First-principles data

With HSEsol, we obtain for B2NP (No. 8) (remark: doubtful: it includes the strain energy of another functional's geometry) an energy relative to the R3m ordering of -9.878 meV per atom.

Calculations on cubic BaTiO3 (No. 221) (+4.5% uniaxial strain along [001]) with GW (G₀W₀@PBEsol) yield a calculated energy band gap of 3.00 eV. Measurements on unstrained BaTiO3 (Pm-3m) find a band gap of 3.41 eV (thermal gap from high-temperature equilibrium conductivity (above 600 C), conductivity minimum vs PO2).

With LDA, we obtain for CaVS3 (No. 99) (spins alternating (100) planes) (remark: doubtful: it includes the strain energy of another functional's geometry) a total energy referenced to the ferromagnetically initialised calculation of -316.6 meV per V atom.

With PBEsol, we obtain for La3Y3TaNbO14 (No. 1) (+1.6% biaxial strain in the (001) plane, other dimensions held) a calculated energy band gap of 3.24 eV.